DFT results

DFT-PBEsol run on Sr5OSe4 (I4/mmm), at 1 GPa finished: lowest optical phonon frequency at Γ (imaginary shown as negative) = -137.8 cm-1